Ni5AuIn2 in I4/mmm by SevenNet-l3i5 (machine-learned potential) -> lowest optical phonon at the zone centre (negative if imaginary) 22.05 cm⁻¹
Fe6PtPdIr2 in P4mm by MACE-MPA-0 (machine-learned potential) (remark: not the ground state) -> lowest optical phonon at the zone centre (negative if imaginary) 49.30 cm⁻¹
SnHg4SeTe4 in Imm2 by PET-OMat-S (machine-learned potential) -> lowest optical phonon at the zone centre (negative if imaginary) 15.15 cm⁻¹
Ta5Fe in P4/mmm by DFT (PBEsol) -> lowest optical phonon at the zone centre (negative if imaginary) 62.69 cm⁻¹
Nb3MoRu2 in P4/mmm by GAM -> lowest optical phonon at the zone centre (negative if imaginary) 108.5 cm⁻¹
Mn2FeAl5 in Amm2 by SevenNet-l3i5 (machine-learned potential) -> lowest optical phonon at the zone centre (negative if imaginary) 87.44 cm⁻¹
CdZnPbSe4 in I-4 by PET-OMat-S (machine-learned potential) -> lowest optical phonon at the zone centre (negative if imaginary) 53.07 cm⁻¹
ordered Hg0.6Zn0.4S in R3m by Stillinger-Weber (force field) -> lowest optical phonon at the zone centre (negative if imaginary) 34.22 cm⁻¹
TiMoP2 in P63/mmc by DFT (PBEsol) -> lowest optical phonon at the zone centre (negative if imaginary) 124.4 cm⁻¹
BaMg2Si2O7 in C2/c by hybrid DFT (HSE06) -> lowest optical phonon at the zone centre (negative if imaginary) 56.00 cm⁻¹
Y2MnAl4Ge2 in I4/mmm by SevenNet-0 (machine-learned potential) -> lowest optical phonon at the zone centre (negative if imaginary) 60.52 cm⁻¹
MoNi7 in Fm-3m by MACE-MPA-0 (machine-learned potential) -> lowest optical phonon at the zone centre (negative if imaginary) 94.15 cm⁻¹
Ba3La6CoRu2 in P-31m by MACE-MPA-0 (machine-learned potential) -> lowest optical phonon at the zone centre (negative if imaginary) 11.71 cm⁻¹
Zr3Ir in Pm-3n by SOGGA -> lowest optical phonon at the zone centre (negative if imaginary) 97.00 cm⁻¹
Cu2ZnBr2I2 in P1 by GFN1-xTB (tight binding) -> lowest optical phonon at the zone centre (negative if imaginary) 56.84 cm⁻¹
Ge2Nb2O7 in C2/m by MACE-MPA-0 (machine-learned potential) -> lowest optical phonon at the zone centre (negative if imaginary) -111.8 cm⁻¹
ZrTaCr2C4 in R-3m by PET-OMat-S (machine-learned potential) -> lowest optical phonon at the zone centre (negative if imaginary) 67.02 cm⁻¹
La4Pt3Zn in Pmm2 by PET-OMat-S (machine-learned potential) -> lowest optical phonon at the zone centre (negative if imaginary) 31.19 cm⁻¹
In2Fe2SbTe3 in Imm2 by PET-OMat-S (machine-learned potential) -> lowest optical phonon at the zone centre (negative if imaginary) -47.41 cm⁻¹
C2H5N7O4 in P21/c, at p = 1 GPa by rVV10 -> lowest optical phonon at the zone centre (negative if imaginary) 45.98 cm⁻¹
Ni2N (dinickel nitride) in Pbcn by hybrid DFT (HSE06) -> lowest optical phonon at the zone centre (negative if imaginary) -124.1 cm⁻¹
SrAuPb2Ge in I4mm by PET-OMAD-S (machine-learned potential) -> lowest optical phonon at the zone centre (negative if imaginary) 39.15 cm⁻¹
TiFe2Al in P4/mmm by DFT (r2SCAN) -> lowest optical phonon at the zone centre (negative if imaginary) 202.1 cm⁻¹
C12H16Cl4N2O6Pt in P-1, at p = 8 GPa by HSE06+D3(BJ) (remark: doubtful: the cell isn't fully relaxed) -> lowest optical phonon at the zone centre (negative if imaginary) 65.13 cm⁻¹
Co4PdMn in Cm by MACE-MPA-0 (machine-learned potential) -> lowest optical phonon at the zone centre (negative if imaginary) 101.9 cm⁻¹
CsLi2Cl3 in P-4m2 by DFT (PBEsol) -> lowest optical phonon at the zone centre (negative if imaginary) 67.37 cm⁻¹, mean electronic relative permittivity 2.741, long-wavelength refractive index (mean over directions) 1.656, birefringence (extraordinary less ordinary index) -0.007
Pb3LaSe4 in Cmmm by MACE-MPA-0 (machine-learned potential) (remark: doubtful: it relaxed to a cell whose proportions differ from the given one's by over 8%) -> lowest optical phonon at the zone centre (negative if imaginary) 12.21 cm⁻¹
ScPd2Ga in Cmcm by DFT (PBEsol) -> lowest optical phonon at the zone centre (negative if imaginary) 80.06 cm⁻¹
Cu6Sn in R-3m by MACE-MPA-0 (machine-learned potential) -> lowest optical phonon at the zone centre (negative if imaginary) 71.21 cm⁻¹
W2MoCo in R-3m by MACE-MPA-0 (machine-learned potential) -> lowest optical phonon at the zone centre (negative if imaginary) -53.50 cm⁻¹
TaWAs2 in Imm2 by MACE-MPA-0 (machine-learned potential) -> lowest optical phonon at the zone centre (negative if imaginary) 88.93 cm⁻¹
MnC4N6 (manganese dicyanamide) in P42/mnm by PET-OMat-S+D3(BJ) (machine-learned potential) (remark: not the ground state) -> lowest optical phonon at the zone centre (negative if imaginary) 12.87 cm⁻¹